Simulation summary

With SevenNet-l3i5 (machine-learned potential), we obtain for Mg2Pd2Ga3 in C2/m a bulk modulus of 81 GPa. Calculations on CdGeCl6 in R-3 (on the lattice of CdSnCl6) with SevenNet-0+D3(BJ) (machine-learned potential) yield a bulk modulus of 19 GPa.